Calculated properties

Task: estimate the transition-state theory on HSE06-D3(BJ)//r²SCAN+rVV10 with a ωB97M-V cluster correction result for the reaction Si3H8(g) → SiH(SiH3)2* + H* (dissociative adsorption) at the two atoms of one dimer (bare Si and bare Si) on otherwise Cl-terminated Si(001)-(2×1) (2.36 nm² cell) (remark: r2SCAN+rVV10 missed its lab check on barriers).
Answer: base-10 logarithm of the forward reaction rate (s⁻¹ per vacant site) for the gaseous reactant at 1 Torr and 400 °C 4.0, base-10 logarithm of the forward reaction rate (s⁻¹ per vacant site) for the gaseous reactant at 1 Torr and 600 °C 3.3, base-10 logarithm of the forward reaction rate (s⁻¹ per vacant site) for the gaseous reactant at 1 Torr and 800 °C 2.9, base-10 logarithm of the forward reaction rate (s⁻¹ per vacant site) for the gaseous reactant at 1 Torr and 1000 °C 2.6, log10 of the first-order rate constant in s⁻¹ for barrier crossing from the adsorbed state at 400 °C 10.1 and log10 of the first-order rate constant in s⁻¹ for barrier crossing from the adsorbed state at 600 °C 10.7

Q: What does transition-state theory on HSE06-D3(BJ)//r²SCAN+rVV10 give for the reaction Si2H6(g) → SiH3* + SiH3* (dissociative adsorption; SiH3 goes to the Si atom and SiH3 to the Ge atom) at the two atoms of one dimer (bare Si and bare Ge) on otherwise H-covered Si(001)-2×1 (2.36 nm² cell) (remark: r2SCAN+rVV10 missed its lab check on barriers)?
A: The log₁₀ of the rate of crossing the barrier from the gas, per free site, in s⁻¹, at p = 1 Torr and T = 400 °C is 1.7, the log₁₀ of the rate of crossing the barrier from the gas, per free site, in s⁻¹, at p = 1 Torr and T = 600 °C is 1.7, the log₁₀ of the rate of crossing the barrier from the gas, per free site, in s⁻¹, at p = 1 Torr and T = 800 °C is 1.8, the log₁₀ of the rate of crossing the barrier from the gas, per free site, in s⁻¹, at p = 1 Torr and T = 1000 °C is 1.8, the log₁₀ of the first-order rate constant for reaction from the adsorbed state, in s⁻¹, at 400 °C is 7.6 and the log₁₀ of the first-order rate constant for reaction from the adsorbed state, in s⁻¹, at 600 °C is 8.6.

Task: estimate the transition-state theory on r²SCAN+rVV10 result for the reaction O-SiCl3* + H2O → O-SiCl2(OH)* + HCl (co-reactant's ligand exchange; following O-H* + SiCl4 → O-SiCl3* + HCl; the grafted Si is bonded to one O of the surface) on alpha-cristobalite SiO2 (101) surface, single silanol coverage 4.9 /nm² (1.63 nm² cell) (remark: this method missed its lab check on barriers; a higher saddle may lie on the way).
Answer: log₁₀ of the rate of crossing the barrier from the gas, per free site, in s⁻¹, at p = 1 Torr and T = 100 °C 1.7, log₁₀ of the rate of crossing the barrier from the gas, per free site, in s⁻¹, at p = 1 Torr and T = 200 °C 1.4, log₁₀ of the rate of crossing the barrier from the gas, per free site, in s⁻¹, at p = 1 Torr and T = 300 °C 1.2, log₁₀ of the rate of crossing the barrier from the gas, per free site, in s⁻¹, at p = 1 Torr and T = 400 °C 1.0, log₁₀ of the first-order rate constant for reaction from the adsorbed state, in s⁻¹, at 100 °C 3.4 and log₁₀ of the first-order rate constant for reaction from the adsorbed state, in s⁻¹, at 200 °C 5.0

Task: estimate the transition-state theory on rev-vdW-DF2//r²SCAN+rVV10 result for the etch step (*Ge)2(*GeCl)GeCl + HF(g) → (*Ge)2GeClF + *GeHCl (HF breaking the Ge-Ge dimer bond) on (2×1)-reconstructed Ge(100) surface with each dimer atom capped by a single Cl (1.28 nm² cell) (remark: r2SCAN+rVV10 missed its lab check on barriers).
Answer: base-10 logarithm of the reaction rate in s⁻¹ per unoccupied site, starting from the gaseous reactant at 1 Torr and 25 °C -15.5, base-10 logarithm of the reaction rate in s⁻¹ per unoccupied site, starting from the gaseous reactant at 1 Torr and 250 °C -7.6, base-10 logarithm of the reaction rate in s⁻¹ per unoccupied site, starting from the gaseous reactant at 1 Torr and 600 °C -3.2, base-10 logarithm of the first-order rate constant in s⁻¹ for reaction of the adsorbed reactant at 25 °C -8.8 and base-10 logarithm of the first-order rate constant in s⁻¹ for reaction of the adsorbed reactant at 250 °C 0.4